{"formula": "Mg5S5SeSn", "sg": "Pm, no. 6", "xc": "PBEsol", "Mg-site bond length averaged over the 6 nearest neighbours [angstrom]": 2.645}
{"formula": "MgPb2SSeTe", "sg": "Cm, no. 8", "xc": "PBEsol", "Mg-site bond length averaged over the 6 nearest neighbours [angstrom]": 2.846}
{"formula": "MgPbSe2", "sg": "C2/m, no. 12", "xc": "r²SCAN", "Mg-site bond length averaged over the 6 nearest neighbours [angstrom]": 2.836}
{"formula": "Ba2MgSrTe4", "sg": "P2/m, no. 10", "xc": "r²SCAN", "Mg-site bond length averaged over the 6 nearest neighbours [angstrom]": 3.168}